Substitutional Os on the Al site at the maximum of the generalized stacking fault energy (GSFE) curve for 1/6[11-2] slip on the (111) plane in aluminum (Al) (Fm-3m, No. 225) was studied in r2SCAN, where its nearest-neighbor distance of Os on the site nearest the fault plane equals 2.654 angstrom, its shortest interatomic distance to Os at a site far from the fault equals 2.737 angstrom and its V_rel (far from the fault) equals -7.6 Å³.